{"compound": "OsCsF8", "space_group": "P4/nmm", "method": "r²SCAN", "calculated least direct gap [eV]": 1.42, "calculated band gap with spin-orbit coupling [eV]": 1.37}